Computed values

formula	space group	case	functional	remark	result
NaF2	-	sheet	MS2	doubtful	DOS near E_F (about ±0.4 eV) 0.205 states/eV per atom
alpha-pentatantalum trisilicide	-	under biaxial strain of -1% in the (110) plane	PBE	-	DOS near E_F (about ±0.4 eV) 0.370 states/eV per atom; E_strain 4.313 meV per atom; mean biaxial stress (tension positive) -4.361 GPa
MgMn₄O₈	R3̄m	ferromagnetic	r2SCAN	-	DOS near E_F (about ±0.4 eV) 0.413 states/eV per atom; near-E_F spin polarization -22.49 %; maximum local spin moment 3.729 μB
CaIn	I4/mmm	-	r²SCAN+rVV10	-	DOS near E_F (about ±0.4 eV) 0.390 states/eV per atom
dicobalt germanide	Pnma	-	LDA	-	DOS near E_F (about ±0.4 eV) 1.057 states/eV per atom; near-E_F spin polarization -42.29 %; maximum local spin moment 0.888 μB
CaHfCu₇Hg₃	Pm	-	PBE	-	DOS near E_F (about ±0.4 eV) 0.474 states/eV per atom
PbGe₃	Cm	-	PBEsol	-	DOS near E_F (about ±0.4 eV) 0.157 states/eV per atom; Voigt–Reuss–Hill shear modulus 22.90 GPa; isotropic Young's modulus in the Voigt–Reuss–Hill (VRH) scheme 59.26 GPa; Poisson's ratio from the Hill-averaged bulk and shear moduli 0.294; aggregate compressional wave velocity V_P 3.534 km/s; polycrystalline shear wave velocity 1.909 km/s
cupric oxide	-	nanosheet	PBE	-	DOS near E_F (about ±0.4 eV) 0.469 states/eV per atom